{"formula": "Bi₃Mg₃Ga₂", "sg": "Fmmm", "xc": "AM05", "remark": "doubtful: it includes the strain energy of another functional's geometry", "energy of mixing from GaBi3 and GaMg3 in the Pm-3m structure [meV/atom]": -64.44}
{"formula": "Bi₂MgGa", "sg": "P4/mmm", "xc": "BEEF-vdW", "remark": "doubtful: the cell and its end members may not have kept one structure", "energy of mixing from GaBi3 and GaMg3 in the Pm-3m structure [meV/atom]": -31.36}
{"formula": "BiMg₅Ga₂", "sg": "I4/mmm", "xc": "AM05", "remark": "doubtful: it includes the strain energy of another functional's geometry", "energy of mixing from GaBi3 and GaMg3 in the Pm-3m structure [meV/atom]": -48.18}